Simulation summary

| compound | space group | system | theory | electron work function [eV] | measured |
|---|---|---|---|---|---|
| Yb8Si11 | Imm2, orthorhombic | (0 1 3) surface plane, Si termination above Yb and Si | r2SCAN | 3.86 | - |
| Ge7Si9 | Pm, monoclinic | (2 1 0) surface plane, Ge7Si9 termination above Ge7Si9 | r2SCAN | 4.71 | - |
| La8Bi4SbTe3 | R-3m, rhombohedral | (10-11) surface plane, half a layer of La termination above Bi2Te2 | r2SCAN+rVV10 | 2.22 | - |
| RhPtIn4 | P4/mmm, tetragonal | (1 0 0) surface plane, half a layer of RhIn2 termination above PtIn2 | r2SCAN | 4.21 | - |
| RhCu2 | P-3m1, trigonal | (10-10) surface plane, Cu termination above Rh | r2SCAN | 4.65 | - |
| face-centered cubic gold | - | (1 1 1) surface plane, Au termination above Au | r2SCAN | 5.21 | work function = 5.33 eV (single crystal, (111) face, recommended from several methods) |
| YPdPt2 | P4/mmm, tetragonal | (0 0 1) surface plane, 2 Pt termination above YPd | r2SCAN | 5.29 | - |
| HfVGe | I4/mmm, tetragonal | (1 0 1) surface plane, Ge termination above V | r2SCAN | 4.87 | - |